First-principles data

- SiO2 on Si(111), Si atom (bonded to 4 Si at 2.33 to 2.36 Å; 2.6 Å from the defect's centre; 7.9 Å into the Si from the other interface) at interstitial H (charge -1; 8.5 Å into the Si from the interface) in a stack: r²SCAN ΔSCF on HSE06 geometries (remark: atoms' shifts narrowly missed their lab check; one small model of the interface; the frozen core made Si's shifts 12% too large in test molecules) ΔBE(Si 2p) vs. the interior mean of defect-free Si -0.55 eV